Simulation summary

formula	space group	case	theory	remark	result
rhombohedral LaAlO3	R-3c	-4.5% biaxial strain in the (0001) plane, other dimensions held	SG4	without LO-TO splitting	highest Γ-point phonon frequency 816 cm-1
Ba4 Mg1 Te5	No. 166	-	PET-OMAD-S+D3(BJ) (machine-learned potential)	-	Hill shear modulus 18.65 GPa; Young's modulus E in the Hill approximation 48.09 GPa; stiffness matrix element C11 56.64 GPa; stiffness matrix element C12 25.57 GPa; stiffness matrix element C13 29.74 GPa; stiffness matrix element C33 59.98 GPa